First-principles data

With LAK on r²SCAN geometries, we obtain for a Ga atom (bonded to 4 O; 2.23 Å from the defect) at interstitial H (charge -1; as a hydroxyl; nearest metals Ga at 2.2 Å, Zn at 2.4 Å, In at 2.7 Å, Ga at 2.8 Å and Zn at 2.9 Å) in InGaZnO4 (amorphous, low density, 5.53 g/cm³) (remark: such values missed their lab check; a learned potential made the glass; metals trap two of the electrons, and in HSE06 such forms are almost never as stable as charge +1; includes a lasting rearrangement of the glass; the sign means little, as η is near 1) a nuclear quadrupole coupling constant C_Q of ⁷¹Ga of -15.4 MHz.
Calculations on a primary knock-on oxygen atom in HfO2 (monoclinic baddeleyite structure, axes a < b < c, β = 99°, bonded to 4 Hf, 192-atom cell at 0 K, kicked along [0.17 -1 0.28], 30° from pointing at a bonded neighbour, on a line that passes 1.1 Å from the Hf atom 1.9 Å ahead) with r²SCAN molecular dynamics yield a maximum PKA displacement at a recoil energy of 11.9 eV of 0.98 angstrom, a maximum PKA displacement at a recoil energy of 17.2 eV of 1.22 angstrom, a maximum PKA displacement at a recoil energy of 24.8 eV of 1.93 angstrom, a maximum PKA displacement at a recoil energy of 29.7 eV of 2.35 angstrom, a maximum PKA displacement at a recoil energy of 32.6 eV of 2.61 angstrom and a maximum PKA displacement at a recoil energy of 35.7 eV of 2.82 angstrom.
With ωB97M-V/SMD//B3LYP-D4, we obtain for the aqueous-phase oxidation of SiH2(OH)-SnH3 (a cluster representing SiGeSn) at the Si-Sn bond by the HO2⁻ ion (with 3 extra water molecules treated explicitly, 1 mol L⁻¹ etchant, oxidation via a multistep mechanism) (remark: this method missed its lab check) an electronic complexation energy (reactant complex minus separated reactants) of -67.9 kJ/mol, an electronic energy ΔE of the first TS (formation of the silicon-oxygen bond) with the isolated reactants as zero of -44.7 kJ/mol, an electronic energy of intermediate 1 (adduct) referenced to the infinitely separated reactants of -71.3 kJ/mol, an electronic energy of the second transition state (Si–Sn bond breaking) with respect to the isolated reactants of -59.4 kJ/mol, an electronic energy of the post-cleavage intermediate Int2 (new ligand on the central atom) relative to the separated-reactant asymptote of -111.1 kJ/mol and an electronic energy of the third transition state relative to the separated reactants (Sn-O forms and O-O breaks) of -67.7 kJ/mol.
Calculations on CH2NHCHC* on Ni(111) with rev-vdW-DF2 (remark: this method missed its lab check) yield a formation energy w.r.t. CH4(g) + NH3(g) + H2(g) of 3.57 eV.
With harmonic transition-state theory on rev-vdW-DF2, we obtain for loss of one I from SiIOC(CH3)(CHC(CH3)(O))* to form SiOC(CH3)(CHC(CH3)(O))* and I* on mixed Ni/Si-terminated NiSi(111) (remark: this method missed its lab check on barriers) a 200 °C forward rate constant, log10(k/s⁻¹) of 8.4, a 300 °C forward rate constant, log10(k/s⁻¹) of 9.2 and a 400 °C forward rate constant, log10(k/s⁻¹) of 9.7.
Calculations on S on O's site in α-quartz SiO2 in P3221 (charge +1, spin 1/2, about C1 symmetry, nucleus: S with 2 Si at 2.17 to 2.18 Å, part of the defect and with the most spin) with HSE06 (remark: the isotropic part lacks core polarization) yield an A_iso(³³S) of 25.8 MHz and a ³³S axial hyperfine coupling constant b (where A∥ = a + 2b) of 83.2 MHz.
Calculations on a single Sn-for-Al substitution 4.3 Å under the mixed Al–Rh termination of RhAl(110) with rev-vdW-DF2 (remark: this method missed its lab check on pure metals) yield an E_f(Sn_Al) with μ_Sn from solid α-Sn and μ_Al from solid Al of 2.11 eV.
With r2SCAN, we obtain for an unsupported 2.33-nm-thick nanosheet with (110) faces, made of IrAl in Pm-3m (11 monolayers) (remark: this method missed its lab check on elements' work functions) a Φ of 5.11 eV.
With r2SCAN, we obtain for polar orthorhombic (Pca21) ZrO2 with Sm on 12.5% of the cation sites and compensating vacancies on 3.12% of the O sites (stress-free, one quasi-random Zr28Sm4O62 cell, single domain, axis 1 the long one and 3 along the polarization as counted from fluorite) (remark: not checked against measurements; a more distorted form of the stress-free polar phase is lower) a piezoelectric stress constant e33 of -0.85 C/m2, a piezoelectric stress constant e31 of -0.47 C/m2, a piezoelectric stress constant e32 of -1.04 C/m2, a piezoelectric stress constant e15 of -0.02 C/m2 and a piezoelectric stress constant e24 of 0.83 C/m2.
With r²SCAN+rVV10//rev-vdW-DF2, we obtain for the reaction Ir(acac)(CO)2(g) + 3 H2O(g) → Ir(s) + 7 CO(g) + 13/2 H2(g) (acac: acetylacetonate) (remark: this method missed its lab check, putting depositions too far uphill) a reaction energy without zero-point or thermal corrections of 10.49 eV, a Δ_rG at 200 °C, p_i = 1 bar for every gas of 2.66 eV, a Δ_rG at 300 °C, p_i = 1 bar for every gas of 1.37 eV and a Δ_rG at 400 °C, p_i = 1 bar for every gas of 0.07 eV.
Calculations on the intermediate that forms as HF cleaves the Ga–O bond of an aqueous Ga(OH)2(H2O)-OGa(OH)2(H2O) cluster representing Ga2O3 (3 further explicit waters, etchant at 1 mol/L, a path on which the metal first binds the new group; at this point: with the bond whole and a new group other than water on the metal) with B3LYP-D4/C-PCM yield a Ga-O bond distance (bond to the leaving group) of 1.896 angstrom, an internuclear separation R(Ga–F) of the new bond of 1.826 angstrom and a ∠(new bond, bond to LG) of 104 °.
Calculations on tricarbonyl(1,3-cyclohexadiene)ruthenium adsorbed on bare RuAl(110) (non-dissociative adsorption, θ = 1.00 nm⁻²) with rev-vdW-DF2 yield a shortest C-Ru bond length between adsorbate and surface of 1.97 angstrom.
Calculations on wurtzite GaN alloyed with La at 33.3% of the cation sites (unstressed, disorder represented by a single Ga32La16N48 quasirandom cell) with r2SCAN (remark: not checked against measurements) yield an ε_⊥^S (static, E ⊥ c) of 17.29 and a static relative permittivity ε_r along c at constant strain of 20.06.
Calculations on the reaction Si-O + NH3 → Si-NH2 + H-O of one molecule with one Si-O bond in Si36O75H6 model of amorphous SiO2 with a 1:6 OH-to-Si ratio (on average for 3 bonds taken as representative) with r²SCAN+rVV10 (remark: barely checked against measurements; the glass is a bond-switching model; probably about 0.2 eV too low, to judge by coupled cluster on molecules) yield a barrier height ΔE‡ relative to the infinitely separated molecule and glass of 1.60 eV and a barrier height from the molecule's lowest-energy configuration adjacent to the bond of 1.94 eV.
With scalar-relativistic r²SCAN, we obtain for a two-atom system of uncharged N and I in free space (lowest electronic state found, interaction energy divided by the bare nuclear Coulomb repulsion) (remark: not checked against measurements) a screening function of the repulsive pair potential at 1.8 Å of -0.000642 and a screening function of the repulsive pair potential at 2 Å of -0.000829.
With B2GP-PLYP-D3(BJ)//ωB97X-D3(BJ), we obtain for gaseous Ta(O)H⁺ (doublet, cation of: hydridooxotantalum) (remark: a ground state's spin is unsure) an electronic spin-state splitting E_quartet − E_doublet of 0.52 eV.
Calculations on AlMe2Cl adsorbed on AlN(10-10), with one NH2 on each top Al and one H on each top N (non-dissociative adsorption, θ = 1.08 nm⁻²) with r²SCAN+rVV10 (remark: not checked against measurements; counts from the monomer, though the vapour can be largely dimers) yield an E_ads (negative for stable adsorption) of -1.83 eV.
Calculations on the reaction HfCl4 → HfCl4* (between the inhibitors) at a full inhibitor layer of aniline (bound by aniline + OH* → C6H6N* + H2O; 3.6 per nm²) on model of the native oxide film on cobalt, wurtzite CoO(0001) with bridging OH at a surface density of 5.7 nm⁻² (at a gas pressure of 10 Pa, in a 1.40 nm² simulation cell) with transition-state theory on rev-vdW-DF2//r²SCAN+rVV10 (remark: not checked against measurements; a lower path may exist; from a constrained structure, not a true saddle; the top may be a constrained point on the way into the layer; this method nearly closes the oxide's gap; with estimated vibrations) yield a log10 of the rate constant from the adsorbed state in s⁻¹ at 250 °C of -4.5.
With HSE06, we obtain for O on C's site in 4H-SiC in P63mc (in its lowest form at each charge) (remark: its two charges lie on unlike sites or axes; a charge isn't stable at this strain; not checked against measurements) a Fermi level above E_V at which the stable charge state changes between +1 and 0, with -2% biaxial strain in the (001) plane of 2.126 eV.
With r²SCAN-D4/SMD//B3LYP-D4 with no outer waters, we obtain for the aqueous conversion of [Ni(NH2O)(H2O)5]⁺ (octahedral, triplet, ligand bound by 1 amine N) to [Ni(NH2OH)(OH)(H2O)4]⁺ (octahedral, triplet, ligand bound by 1 O on N, protonated at amine N) (balanced by liquid water; ligand, in any protonation state: hydroxylamine) (remark: not checked against measurements) a standard-state Gibbs free energy change (25 °C) of -1.4 kJ/mol.
Calculations on the reaction RhH(PF3)3(g) + e⁻ → Rh(PF3)3⁺(g) + H(g) + 2e⁻ with ωB97M-V//ωB97X-D3(BJ) (remark: not checked against measurements) yield a thermochemical threshold at 0 K of 10.48 eV.
With PBEsol, we obtain for the band of the Si-H stretch of SiH bonded to four Si (one mode per cell) at the reacting site after the step PH3(g) → PH2* + H* (at an adatom and the nearest rest atom (bare Si and bare Si)) on clean Si(111)-2×2 with adatoms (A_cell = 1.5 nm²) (remark: the product may have lower forms) a d_avg of the bonds involved in the stretching mode of 1.511 angstrom.
With r²SCAN+rVV10, we obtain for one Ne atom in a-Si:H with 10 at.% H (H12Si108 model) (solute at rest in its lowest-energy site in one amorphous cell, centred 2.47 Å from the nearest atom of the solute-free host, minimum solute–host separation r(Ne–H) = 2.41 Å) (remark: a learned potential made the glass; bonds of the glass change) a q_Bader(Ne) of -0.04 e, a maximum atomic displacement of the glass of 1.48 angstrom, an E_strain (glass) of 0.23 eV and a residual network strain energy once the penetrant is removed of 0.23 eV.
With rev-vdW-DF2//r²SCAN+rVV10, we obtain for the reaction [C2H3O2]* + Hf(NEtMe)4 → NEtMe* + [C2H3O2]Hf(NEtMe)3 (Hf(NEtMe)4 = tetrakis(ethylmethylamido)hafnium) at a full inhibitor layer of acetic acid (bound by AcOH + NH2* → C2H3O2* + NH3; 4.3 per nm²), less one molecule per cell, on amorphous Si3N4 with 4.3 NH2 and 4.3 NH per nm² (1.16 nm² cell) (remark: not checked against measurements; its edge-sharing tetrahedra may be unusually reactive; one patch of a glass that a learned potential made; the slab has a lower form) a reaction energy before product desorption, relative to the separated reactants of -1.52 eV and an energy of the separated products relative to the separated reactants of -0.69 eV.
Calculations on the reaction Cl* + H* → HCl (ligand's removal by adsorbed hydrogen; following HCl → Cl* + H*) on bare Ru(0001) (1.01 nm² cell) with rev-vdW-DF2//r²SCAN+rVV10 (remark: not checked against measurements) yield a reaction energy with products at infinite separation of 2.34 eV, a ΔE_rxn (adsorbed products, before desorption) of 1.99 eV and an energy required to desorb the gaseous product of 0.35 eV.
With harmonic transition-state theory on RPBE//rev-vdW-DF2, we obtain for the reaction cyclo[CH(SiH3)CHCHCHCH]* → (Cp)* + SiH3* on Sc/Si-terminated ScSi(010) (axes c < a < b) a log10 of the site-normalized backward rate constant in s⁻¹ at unit coverages, 300 °C of -0.5 and a log10 γ at 300 °C, γ = reaction probability per gas-surface collision of -0.4.
Calculations on an unsupported 1.18-nm-thick nanosheet with (001) faces, made of NbAs in I4_1md (asymmetric slab of 8 atomic layers, Nb-terminated top surface, T = 300 K, transport along the lower-conductance in-plane <100> direction, projected onto atomic spheres) with r2SCAN (remark: magnetic here, unlike the bulk, perhaps spuriously) yield a ballistic conductance projected onto layer 7 from the top (Nb), normalised to the total of 15.6 % and a ballistic conductance projected onto layer 8 from the top (As), normalised to the total of 13.7 %.
Calculations on single Re atom on free-standing ML h-BN with an B-rich 5-7 tilt grain boundary (B-B bonds, misorientation 21.8°) (at the saddle point for penetration through the sheet) with r²SCAN+rVV10 yield a sheet distortion energy (E_dist) of 6.67 eV.
With PBEsol on r²SCAN geometries, we obtain for the model's only O atom bonded to two W and one Al in the amorphous Al2O3 in a stack of amorphous Al2O3 between W(110) electrodes (remark: atoms' shifts narrowly missed their lab check; one small model of the interface; the stack has a lower, rebuilt form; the shift's zero is unsure by a few tenths of an eV) an initial-state O 1s binding-energy shift (relative to the mean line 3 to 5.5 Å from the metal in the amorphous Al2O3) of 0.39 eV.
Calculations on H on Se's site in free-standing monolayer 2H-WSe2 with HSE06 (remark: such sites, shapes and spins missed their lab check) yield a minimum H–W distance for defect charge -1 of 2.04 angstrom and a Bader charge of the H atom in charge state -1 of -0.41 e.
With r²SCAN on r²SCAN+rVV10 geometries, we obtain for a free-standing (101) film of 5 cation layers cut from tetragonal (P42/nmc) ZrO2 (indexed on a 3.6 × 3.6 × 5.2 Å cell, with 1 × (O added as a peroxide) on each face per 45 Å² cell) (remark: not checked against measurements) a surface energy per unit area (mean of both faces, relative to the crystal and free O2 at 0 K) of 1.2 J/m^2, a formation energy relative to monoclinic P21/c bulk and gas-phase O2 at 0 K of 433.1 meV per cation, an E(parent bulk) − E(monoclinic P21/c bulk) of 79.8 meV per cation, a chemisorption energy per O from O2 as a peroxo species on the bare film (negative when favoured) of 0.017 eV and a size of the vacuum-level shift from one face to the other of 0.00 eV.
Calculations on interstitial H in amorphous In2O3 (180-atom sample no. 4) with r2SCAN (remark: a learned potential made the glass; the activation energy is too high, to judge by measurements) yield an activation energy for long-range migration out of the deepest trap site, charge +1 of 1.37 eV.